First-principles data

1. tetragonal LiCuIn$_{2}$Te$_{4}$ in I$\bar{4}$: strained cells' levels (r²SCAN, without spin-orbit coupling) conduction-band deformation potential 4.3 eV
2. orthorhombic CaMn$_{2}$O$_{4}$ in Pbcm: Meep, on r²SCAN with the gap of HSE06 wire-grid PER at 248 nm 13.1 dB, transmittance of the wire-grid polariser at a wavelength of 248 nm 64 %
3. monoclinic Mn$_{3}$PdS$_{6}$ in C2/m: hybrid DFT (HSE06) calculated minimum direct band gap 1.25 eV
4. orthorhombic BaCdO$_{2}$ in Pnma: hybrid DFT (HSE06) calculated minimum direct band gap 2.37 eV
5. monoclinic Y$_{6}$Ir$_{5}$ in C2/m: r²SCAN+rVV10 formation energy -0.74 eV atom⁻¹
6. Sr3Zn2P4 in C2/m: r²SCAN+rVV10 phonon mean free path at which the normalized cumulative κ$_{L}$ reaches 0.5 (BTE with r2SCAN, T = 300 K) 33.2 nm, four-phonon scattering fraction for heat-carrying modes at 300 K from the Boltzmann transport equation with r2SCAN 5.2 %
7. trigonal MgAu$_{2}$Ga$_{2}$ in P$\bar{3}$m1: r²SCAN+rVV10 theoretical density 10.09 g/cm3, cohesive energy per atom 3.42 eV atom⁻¹, total DOS at the Fermi energy 0.145 per eV per atom
8. orthorhombic MgZn$_{2}$BeO$_{4}$ in Pmn2$_{1}$, (110) surface: DFT (r2SCAN) valence band maximum below the vacuum level 6.82 eV
9. CuGaGeTe4 in I-4: DFT (r2SCAN) λ (r2SCAN, 0.1 holes/atom) 0.32, ω$_{log}$ (r2SCAN, 0.1 holes/atom) 8.4 meV, superconducting T$_{c}$ from an anisotropic r2SCAN calculation at a hole concentration of 0.1 per atom 0.0 K, r2SCAN superconducting transition temperature at a doping of 0.1 holes per atom 0.0 K
10. orthorhombic Fe$_{2}$Rh$_{5}$Si in Pbam: DFT (r2SCAN) formation energy -0.41 eV atom⁻¹
11. perovskite barium metastannate: r²SCAN with the gap of HSE06, with independent particles optical constant k of the film at 365 nm 0.15, Re(ñ) of the film at 365 nm 2.16
12. cubic Co$_{2}$VSi in Fm$\bar{3}$m, (110) surface: DFT (r2SCAN) workfunction 4.65 eV